Formula, Symmetry, System, Theory, Result, observed
corundum-type vanadium sesquioxide, "R-3c, no. 167", -, PBE, largest local spin magnetic moment μ_spin 1.063 μ_B, ordered moment 1.2 μB (for V)
wurtzite CdS, P63mc, "neutral S vacancy, 36-atom cell, Cd-rich", PET-OMat-S (machine-learned potential), E_f 1.37 eV, -